compound  case  theory  remark  adsorption energy before reaction (negative if bound) [eV]  reaction energy (from the separated reactants to the product) [eV]  reaction energy (from the separated reactants to the product, at the best site found) [eV]
α-cristobalite SiO2(101) surface with 4.9 single silanols/nm²  etch step (*NH)(*O)2SiF + HCl(g) → (*NH)(*O)SiClF + *OH (HCl breaking the Si-O back bond; NH in place of one of the site's O neighbours), cell area 1.63 nm²  HSE06-D3(BJ)//r2SCAN+rVV10  not checked against measurements  -0.35  0.78  0.14